formula & system & functional & remark & VBM depth below vacuum [eV] \\
\hline
HfS$_2$ & atomically thin sheet, both in-plane lattice constants changed by +0.75% & HSE & - & 6.96 \\
Mo$_3$SSe$_5$ & atomically thin sheet & GGA-PBEsol & doubtful & 5.27 \\
Sb$_4$S$_3$SeTe$_2$ & atomically thin sheet, uniaxial ΔL/L$_0$ = +2.4% along the in-plane direction orthogonal to a shortest lattice vector & GGA-PBEsol & doubtful & 5.20 \\
Sn$_2$S$_3$Se & atomically thin sheet, uniaxially strained by +1.5% along a shortest lattice vector & DFT-LDA & - & 6.46 \\
BiSbTe$_3$ & atomically thin sheet & HSE06@PBE & - & 5.43 \\
MgCaCl$_4$ & atomically thin sheet & PBE+D3 & - & 8.53 \\
Hg2In2O5 & sheet & RPBE & - & 7.28 \\
Al4TeSe2S & sheet & r²SCAN & doubtful & 5.71 \\
WMoTe$_4$ & atomically thin sheet, both in-plane lattice constants changed by +1.6% & DFT-LDA & - & 5.11 \\
MoS2 & sheet & HSE & - & 6.34 \\
In$_2$Ga$_2$SSe$_3$ & atomically thin sheet, both in-plane lattice constants changed by +1.5% & GGA-PBEsol & doubtful & 5.90 \\
PbSnO$_2$ & atomically thin sheet, uniaxially strained by +1.5% along a shortest lattice vector, transverse dimensions unchanged & revPBE & doubtful & 5.33 \\